When AsGaO₃ (No. 8) is calculated with r2SCAN shifted to the HSE06 gap, the refractive index at 589 nm (at 30° from a) is 1.93, the refractive index at 589 nm (at 34° from c) is 1.97 and the refractive index at 589 nm (along b) is 1.97.